Simulation summary

r²SCAN+U predicts that F11 Fe2 Tl7 (C2/m, #12) has a largest atom-resolved magnetic moment of 3.43 μB, a magnetisation μ0M of 0.00 T and an energy gain of the FM state over the most stable alternative spin configuration of -29 meV per magnetic atom.